Calculated properties

## tetragonal AuMo₂Ti(211) slab (P4₂/mmc, no. 131)
DFT (r2SCAN) results
electron work function: 4.24 eV

## orthorhombic Re₆Hf₂Y(310) slab (Cmcm, no. 63)
DFT (r2SCAN) results
electron work function: 3.71 eV

## tetragonal Mo₅Si₃(301) slab
DFT (r2SCAN) results
electron work function: 4.42 eV

## cubic Fe₂Nb(331) slab (Fd-3m, no. 227)
DFT (r2SCAN) results
electron work function: 3.94 eV

## ScReC2 (P63/mmc), (10-13) surface
DFT (r2SCAN) results
electron work function: 3.44 eV

## Mn2Co3Al (Cmmm), (131) surface
DFT (r2SCAN) results
electron work function: 4.62 eV

## RhZr2N2Se2 (R-3m), (10-11) surface
DFT (r2SCAN) results
electron work function: 4.62 eV

## orthorhombic WB(102) slab (Pnma, no. 62)
DFT (r2SCAN) results
electron work function: 4.63 eV

## orthorhombic Al₂RhLi(221) slab (Cmme, no. 67)
DFT (r2SCAN) results
electron work function: 3.15 eV

## tetragonal Th₂O₂S(101) slab (I4/mmm, no. 139)
DFT (r2SCAN) results
electron work function: 3.03 eV

## tetragonal Re₂Ta₃(107) slab (I4/mmm, no. 139)
DFT (r2SCAN) results
electron work function: 4.47 eV

## hexagonal Co₄SiSb₂(10-16) slab (P6₃/mmc, no. 194)
DFT (r2SCAN) results
electron work function: 4.65 eV

## La2ON (I41/amd), (100) surface
r²SCAN+rVV10 results
electron work function: 2.28 eV

## rhombohedral GaNiGe(0001) slab (R-3m, no. 166), spin-unpolarized
DFT (r2SCAN) results
electron work function: 4.87 eV

## orthorhombic NiHfP(112) slab (Pnma, no. 62), spin-unpolarized
DFT (r2SCAN) results
electron work function: 4.19 eV

## VNi5 (P2/m), (11-1) surface
DFT (r2SCAN) results
electron work function: 4.81 eV